Simulation summary

| formula | space group | case | observed | theory | remark | electron effective mass [electron masses] |
|---|---|---|---|---|---|---|
| rutile TiO2 | P42/mnm | -1.5% biaxial strain in the (001) plane | unstrained TiO2 (anatase, I41/amd): electron mass = 1 m_e (single crystal) | PBE | doubtful | 0.87 |
| SnSi3O8 | P3 | (0001) biaxial strain, ε = +1.5% | - | PBEsol | - | 0.76 |